* Ba1 F1 N3 Th2 (space group Pnma, no. 62): r2SCAN+rVV10 bulk modulus K 88 GPa
* Na16 O24 Si7 (space group P1, no. 1): HSE06 hybrid DFT average volume per atom 13.4 A^3/atom
* Ge1 Mo1 O5 (space group C2/c, no. 15): r2SCAN+U theoretical density 4.34 g/cc, decomposition energy (negative if stable) 130 meV atom⁻¹
* Dy2O2(O2) (space group P-3m1): r2SCAN meta-GGA average volume per atom 13.6 A^3/atom
* Ag1 F8 In1 Zr1 (space group P-1, no. 2): HSE06 hybrid DFT computed minimum direct band gap 4.98 eV, computed band gap including spin-orbit coupling 4.84 eV, theoretical density 5.68 g/cc, decomposition energy (negative if stable) 30 meV atom⁻¹
* Cu6 In1 O8 (space group Fm-3m, no. 225): r2SCAN meta-GGA bulk modulus K 150 GPa
* Al1 Cl9 Tl2 (space group C222_1, no. 20), (0 1 0)-oriented surface: r2SCAN meta-GGA ionization potential (semilocal DFT) 8.67 eV, semilocal EA 7.39 eV
* forsterite (Mg2SiO4) (space group Pnma): HSEsol formation energy -3.02 eV per atom; vs experiment: formation enthalpy = -2174.4 kJ/mol (forsterite, 298 K, assessed for consistency with phase equilibria)
* Ba4Sr2C9 (space group C2/m), (001) surface: the study of adsorption in HSE06 (starting from r2SCAN's structures) adsorption energy E_ads of O at the HSE06 level 0.14 eV, adsorption energy E_ads of S at the HSE06 level -1.71 eV, ΔΔE_ads(O − S) from HSE06 hybrid DFT 1.85 eV
* Be4 Cu3 Pt1 (space group Im-3m, no. 229): r2SCAN meta-GGA formation energy -0.27 eV per atom
* Co2 Ga5 K1 Li1 (space group I4/mcm, no. 140): DFT (PBEsol) average volume per atom 17.8 A^3/atom
* In1 Lu1 Pt2 (space group P6_3/mmc, no. 194): r2SCAN meta-GGA formation energy -1.06 eV per atom
* Pt35 S36 Sn1 (space group Pmmm, no. 47): r2SCANh theoretical density 9.97 g/cc, decomposition energy (negative if stable) 32 meV atom⁻¹
* Au4 Nb7 Pd4 Pt12 (space group Cm, no. 8), (0 0 1)-oriented surface: RPBE (remark: on the Pd2Au side of (001), next to Au and Pd) RPBE energy of H2O fragments coadsorbed on neighboring sites 0.86 eV
* FrLi3Al8Sb4Te8 (space group P1): r2SCAN+D4 shear modulus 20 GPa, Young's modulus 50 GPa
* Na1 P3 Rh5 (space group Pnma, no. 62): r2SCAN meta-GGA bulk modulus K 187 GPa
* Ag1 Na3 S6 Sn2 (space group C2/m, no. 12): HSE06 hybrid DFT computed electronic band gap 1.82 eV
* ordered AlSb0.5As0.5 (space group I-42d, no. 122): HSE06 hybrid DFT computed minimum direct band gap 1.82 eV, computed band gap including spin-orbit coupling 1.68 eV
* Cs2 La2 S3 (space group R-3m, no. 166): rev-vdW-DF2 formation energy -1.76 eV per atom
* N40 Pd1 Ti39 (space group I4, no. 79): r2SCAN meta-GGA average volume per atom 9.5 A^3/atom
* Ag1 Bi1 In14 La16 O48 (space group P1, no. 1): r2SCANh average volume per atom 14.1 A^3/atom
* As8 Mg4 Sn2 Th3 (space group R-3m, no. 166): r2SCAN+rVV10 net spin moment 0.00 μ_B/atom
* Cu2 Ga1 O4 Sc1 (space group P-3m1, no. 164): HSE06 hybrid DFT net spin moment 0.00 μ_B/atom
* As16 Cd7 Tc1 (space group I222, no. 23): r2SCAN+rVV10 bulk modulus K 48 GPa
* Mg2 N9 Zr6 (space group Cmc2_1, no. 36): r2SCAN meta-GGA theoretical density 5.94 g/cc, decomposition energy (negative if stable) 17 meV atom⁻¹, cohesive energy (E_coh) 6.46 eV per atom, electronic DOS g(EF) 0.10 per eV per atom
* Mg1 Pt2 Sn3 (space group I-42d, no. 122): DFT (PBEsol) formation energy -0.59 eV per atom
* Zr2AlN MAX phase, neutral vacancy on the Al sublattice (V_Al): r2SCAN meta-GGA change in total cell magnetization due to one vacancy 1.37 Bohr magnetons
* CuPt-ordered In0.5Ga0.5As: r2SCAN+rVV10 theoretical density 5.48 g/cc, decomposition energy (negative if stable) 34 meV atom⁻¹, cohesive energy (E_coh) 3.31 eV per atom
* Be1 Co6 Ta1 (space group Fm-3m, no. 225): r2SCAN meta-GGA shear modulus 45 GPa, Young's modulus 125 GPa
* Co4 Mo3 Nb1 Si4 (space group Pm, no. 6): r2SCAN meta-GGA formation energy -0.48 eV per atom
* In1 Mo2 O4 (space group P-1, no. 2): r2SCAN meta-GGA theoretical density 5.93 g/cc, cohesive energy (E_coh) 5.31 eV per atom
* Au1 Mo1 O6 V1 (space group P2_1/m, no. 11): r2SCAN+U average volume per atom 14.9 A^3/atom